Crystal, Space group, System, Functional, Remark, Result
Ti2CN, P4/mmm, at 4 GPa, SevenNet-0 (machine-learned potential), -, wavenumber of the lowest-lying optical phonon at the Brillouin zone centre (negative if imaginary) 201.3 1/cm
Ba2CaMoO6, I4/m, -, GGA-PBEsol, -, wavenumber of the lowest-lying optical phonon at the Brillouin zone centre (negative if imaginary) 42.82 1/cm; average electronic part of the relative permittivity 4.901; n_∞ (orientational average) 2.214; birefringence (n_e − n_o) 0.015
Al6Ni2PtRh3, P4mm, -, PET-OMat-S (machine-learned potential), -, wavenumber of the lowest-lying optical phonon at the Brillouin zone centre (negative if imaginary) 52.66 1/cm
NbO3Sr, Pm-3m, on the lattice of SrTiO3, SevenNet-0 (machine-learned potential), -, wavenumber of the lowest-lying optical phonon at the Brillouin zone centre (negative if imaginary) 128.5 1/cm
AlGa2O6Y, R3, -, SevenNet-l3i5 (machine-learned potential), -, wavenumber of the lowest-lying optical phonon at the Brillouin zone centre (negative if imaginary) 152.2 1/cm
ordered Ti0.5Zr0.5O2, Cmmm, -, GGA-PBEsol, doubtful, wavenumber of the lowest-lying optical phonon at the Brillouin zone centre (negative if imaginary) -180.6 1/cm
wurtzite OZn, P63mc, -, GGA-PBE, -, wavenumber of the lowest-lying optical phonon at the Brillouin zone centre (negative if imaginary) 92.36 1/cm
WC-type MoN, P-6m2, +3% biaxial strain in the (0001) plane, GGA-PBE, -, wavenumber of the lowest-lying optical phonon at the Brillouin zone centre (negative if imaginary) 421.0 1/cm
Cd2IP, P3m1, -, GGA-PBEsol, -, wavenumber of the lowest-lying optical phonon at the Brillouin zone centre (negative if imaginary) 30.52 1/cm
B2 LaZn, -, -2% biaxial strain in the (111) plane, DFT-LDA, -, wavenumber of the lowest-lying optical phonon at the Brillouin zone centre (negative if imaginary) 110.9 1/cm
ordered Si0.5Ge0.25Sn0.25, P-4m2, +0.5% biaxial strain in the (110) plane, r²SCAN, -, wavenumber of the lowest-lying optical phonon at the Brillouin zone centre (negative if imaginary) 86.80 1/cm
Ga2InP2Sb, I-4m2, -, PET-OMat-S (machine-learned potential), -, wavenumber of the lowest-lying optical phonon at the Brillouin zone centre (negative if imaginary) 60.60 1/cm
ordered SrZr0.5Ti0.5O3, P4mm, -, GGA-PBE, -, wavenumber of the lowest-lying optical phonon at the Brillouin zone centre (negative if imaginary) -159.3 1/cm; average electronic part of the relative permittivity 5.090; n_∞ (orientational average) 2.256; birefringence (n_e − n_o) -0.076
ordered Mg0.5Cd0.5Te, P-4m2, -2.4% uniaxial strain along [001], GGA-PBEsol, -, wavenumber of the lowest-lying optical phonon at the Brillouin zone centre (negative if imaginary) 41.13 1/cm
hcp Rh, P63/mmc, +2.4% uniaxial strain along [11-20], MEAM (force field), -, wavenumber of the lowest-lying optical phonon at the Brillouin zone centre (negative if imaginary) 171.8 1/cm
SbSe3, P4/mmm, +5.4% shear strain between [001] and [100], r²SCAN, -, wavenumber of the lowest-lying optical phonon at the Brillouin zone centre (negative if imaginary) 42.51 1/cm